DFT results

formula & system & functional & remark & base-10 logarithm of the per-bond Eyring rate in s⁻¹ at 80 °C and a pre-associated etchant concentration of 1 mol L⁻¹ \\
\hline
Ge–H bond of GeH2(SiH3)–H, a SiGe cluster model, cleaved by HF2⁻ with NH4⁺ in water & 3 additional explicit water molecules, 1 M preassociated etchant, direct pathway without adduct formation & r²SCAN-D4/SMD//B3LYP-D4 & this method missed its lab check; the change with temperature is unreliable; ωB97M-V's barriers for Ge and SiGe are far above those from measured etch rates & -6.2 \\